Simulation summary

compound & symmetry & case & functional & result & expt. \\
\hline
Zr5HgPb3 & P63/mcm & (10-10) surface & DFT (r2SCAN) & workfunction 4.19 eV & - \\
MnB2 & P6/mmm & - & DFT-PBEsol & crystal density 5.72 g/cc; formation energy ΔEcp relative to the most competing phases 93 meV atom⁻¹; DOS(EF) 0.17 per eV per atom & density 5.34 g/cm³ (hexagonal, theoretical density) \\
BaZr(BO3)2 & R-3c & - & r2SCAN+rVV10 & magnetization M 0.00 μB per atom & - \\
Na3InF6 & P21/c & - & hybrid DFT (HSE06) & calculated band gap 7.57 eV & - \\
hexagonal InGaO3 & - & - & DFT (r2SCAN) & calculated smallest direct band-gap energy Eg,dir 2.46 eV & InGaO3 (β-Ga2O3 type, C2/m): band gap 3.3 eV (approximate) \\
Sn2Te3 & R-3m & - & optB86b-vdW & ΔEf -0.21 eV atom⁻¹ & - \\
Cd2Ge2As3N & C2 & - & DFT (r2SCAN) & calculated band gap 0.00 eV & - \\
BaPdSn3 & I4mm & - & DFT (r2SCAN) & volume per atom 27.3 Å³/atom & - \\